Calculated properties

Task: estimate the transition-state theory on HSE06-D3(BJ)//r²SCAN+rVV10 with a ωB97M-V cluster correction result for the reaction Y-O-H* + ZrCl4 → Y-O-ZrCl3* + HCl (next cycle's ligand exchange; following O-H* + YCp3 → O-Y(C5H5)2* + CpH and then O-Y(C5H5)2* + H2O → O-Y(C5H5)(OH)* + CpH and then O-Y(C5H5)(OH)* + H2O → O-Y(OH)2* + CpH; the grafted Y is bonded to three O and one OH of the surface) on α-cristobalite SiO2(101) slab with 4.9 single Si–OH groups per square nanometer of surface (lateral cell size 1.63 nm²) (remark: r2SCAN+rVV10 missed its lab check on barriers; a surface group had already gained or lost an atom, unlike in the equation; the products lie above the transition state; the starting fragment isn't quite the equation's).
Answer: log10(k/s⁻¹) from the adsorbed state at 100 °C -5.1, log10(k/s⁻¹) from the adsorbed state at 200 °C -1.4, log10(k/s⁻¹) from the adsorbed state at 300 °C 1.0 and log10(k/s⁻¹) from the adsorbed state at 400 °C 2.7

Q: What does transition-state theory on HSE06-D3(BJ)//r²SCAN+rVV10 with a CCSD(T) cluster correction give for the reaction GeCl3* + H* → GeCl2* + HCl(g) (elimination from an adsorbed fragment; the group's Cl leaves with the other site's H) at two bonded surface atoms (Si-GeCl3 and Si-H) on otherwise H-covered Si(110) (1.25 nm² cell) (remark: not checked against measurements; the saddle may be that of another motion)?
A: The common logarithm of the barrier-crossing rate coefficient in s⁻¹ at 400 °C is -5.3, the common logarithm of the barrier-crossing rate coefficient in s⁻¹ at 600 °C is -0.8, the common logarithm of the barrier-crossing rate coefficient in s⁻¹ at 800 °C is 2.1 and the common logarithm of the barrier-crossing rate coefficient in s⁻¹ at 1000 °C is 4.0.

Task: estimate the transition-state theory on RPBE//r²SCAN+rVV10 result for the reaction Br* + H* → HBr(g) (recombinative desorption) at the two atoms of one dimer (Ge-Br and Ge-H) on Ge(001)-(2×1):Cl surface, apart from the reacting sites (lateral cell area of 2.56 nm²) (remark: r2SCAN+rVV10 missed its lab check on barriers; the products lie above the transition state).
Answer: base-10 logarithm of the barrier-crossing rate constant in s⁻¹ at 300 °C 2.1, base-10 logarithm of the barrier-crossing rate constant in s⁻¹ at 400 °C 3.7 and base-10 logarithm of the barrier-crossing rate constant in s⁻¹ at 500 °C 4.9

Q: What does transition-state theory on HSE06-D3(BJ)//r²SCAN+rVV10 with a ωB97M-V cluster correction give for the etch step (*N)2SiF2 + HF(g) → (*N)SiF3 + *NH (HF breaking the Si-N back bond; once the site has reacted with 1 HF) on amorphous Si3N4 with 4.3 NH2 and 4.3 NH per nm² (at the Si that starts bonded to F at 1.59, F at 1.61, N at 1.73 and N at 1.75 Å, whose 1.73 Å bond breaks, 1.16 nm² cell) (remark: r2SCAN+rVV10 missed its lab check on barriers; a proton is already shared or passed in the adsorbed state; its edge-sharing tetrahedra may be unusually reactive; one patch of a glass that a learned potential made; one site of one small amorphous model; the surface is metastable, as it has a lower form)?
A: The log10(k/s⁻¹) for barrier crossing from the adsorbed state at 25 °C is -12.0, the log10(k/s⁻¹) for barrier crossing from the adsorbed state at 250 °C is -1.2 and the log10(k/s⁻¹) for barrier crossing from the adsorbed state at 600 °C is 4.5.